Computed values

Compound  Case  Theory  Remark  net per-cycle Co growth at 400 °C [atoms/nm²]  net per-cycle Si growth at 400 °C [atoms/nm²]
Co(CO)3(NO)/SiH3Cl thermal ALD of CoSi (Co(CO)3(NO) dosed first) on Co/Si-terminated CoSi(100)  doses: 10 Pa for 2 s then 100 Pa for 10 s, with 5 s purges  a mean-field microkinetic model on r2SCAN+rVV10//rev-vdW-DF2 (worse than guessing on published processes)  this model missed its lab check; growth from the precursor alone may be false; the model has no sink for the precursor's carbon, so any that stays limits growth; some by-products' volatility is assumed; saturation is unsure, as dense layers rebuild the surface; the slab's lower magnetic state isn't used; unlimited, CVD-like growth from an endless supply of gas, off the film's composition, with solid SiO2 favoured; the amount may depend on the film's assumed reach; the precursor alone deposits more if its residues can form a compound  41  83
CoSi2 film grown by thermal ALD from successive Co(CO)3(NO), SiHCl3 and H2 exposures, in that order, on Si-terminated CoSi2(111)  doses: 10 Pa for 2 s then 100 Pa for 10 s then 100 Pa for 10 s, with 5 s purges  a mean-field microkinetic model on RPBE//rev-vdW-DF2 (worse than guessing on published processes)  this model missed its lab check; the model has no sink for the precursor's carbon, so any that stays limits growth; some by-products' volatility is assumed; no growth of CoSi2; that may be false, as this functional puts deposition too far uphill  0.00  0.00